Calculated properties

compound, symmetry, system, method, remark, "nearest-neighbour Au–Zr distance, charge state -3 [Å]"
HZO, "P2_1, No. 4", "gold interstitial defect, alloy with ordered site occupancies", DFT (r2SCAN), this charge state isn't settled, 2.42